Sm3Si6N11 (P4bm, no. 100)
functional: r2SCAN
density: 5.29 g/cm³
energy above competing phases: -51 meV/atom

Ni6InAs (nickel indium arsenide) (P4/mmm, no. 123)
functional: r2SCAN
density: 9.49 g/cm³
energy above competing phases: 46 meV/atom
cohesive energy: 4.25 eV/atom
states at Fermi level: 0.58 per eV per atom

Ag4SnSe5 (silver tin selenide) (P21/c, no. 14)
functional: r²SCAN+rVV10
density: 6.63 g/cm³
energy above competing phases: 74 meV/atom
cohesive energy: 3.11 eV/atom

double perovskite IrCaSr2O6
functional: r2SCAN
density: 6.07 g/cm³
energy above competing phases: -42 meV/atom
cohesive energy: 5.35 eV/atom

K2Ba2Pt intermetallic (P-3m1, no. 164)
functional: r²SCAN+rVV10
density: 3.27 g/cm³
energy above competing phases: 9 meV/atom
cohesive energy: 2.87 eV/atom
states at Fermi level: 0.63 per eV per atom

ZrRhSb (F-43m)
functional: r2SCAN
density: 8.41 g/cm³
energy above competing phases: -315 meV/atom
cohesive energy: 5.70 eV/atom

Zr3O3N2 (Cmcm, no. 63)
functional: r²SCAN+rVV10
density: 5.09 g/cm³
energy above competing phases: 30 meV/atom
cohesive energy: 7.45 eV/atom

Pd2Au5Zn (Pbam)
functional: r2SCAN
density: 16.00 g/cm³
energy above competing phases: 7 meV/atom
cohesive energy: 3.55 eV/atom
states at Fermi level: 0.25 per eV per atom

Ta2Se2S (P21/m, no. 11)
functional: r2SCAN
density: 9.38 g/cm³
energy above competing phases: 18 meV/atom
cohesive energy: 5.75 eV/atom
states at Fermi level: 0.34 per eV per atom

PtZn4 intermetallic (I4/m, no. 87)
functional: r2SCAN
density: 10.86 g/cm³
energy above competing phases: 25 meV/atom
cohesive energy: 2.66 eV/atom
states at Fermi level: 0.21 per eV per atom

SrBe3O4 (P-62c)
functional: r²SCAN+rVV10
density: 3.67 g/cm³
energy above competing phases: -4 meV/atom
cohesive energy: 6.16 eV/atom

Ag2InTe3 (silver indium telluride) (Cc, no. 9)
functional: r²SCAN+rVV10
density: 6.10 g/cm³
energy above competing phases: 53 meV/atom
cohesive energy: 2.91 eV/atom
states at Fermi level: 0.47 per eV per atom

SrRh2SnSb (P4/nmm)
functional: r2SCAN
density: 8.06 g/cm³
energy above competing phases: -8 meV/atom
cohesive energy: 4.45 eV/atom
states at Fermi level: 0.72 per eV per atom

Mn3Zn11 intermetallic (Cmmm, no. 65)
functional: r2SCAN
density: 7.56 g/cm³
energy above competing phases: 2 meV/atom
cohesive energy: 1.93 eV/atom
states at Fermi level: 0.34 per eV per atom

Mo3MnB4 (molybdenum manganese boride) (Pm, no. 6)
functional: r2SCAN
density: 7.99 g/cm³
energy above competing phases: 31 meV/atom
cohesive energy: 6.09 eV/atom
states at Fermi level: 0.35 per eV per atom

WFe3Ni12 intermetallic (P4/mmm, no. 123)
functional: r2SCAN
density: 9.91 g/cm³
energy above competing phases: 33 meV/atom
cohesive energy: 4.94 eV/atom
states at Fermi level: 0.56 per eV per atom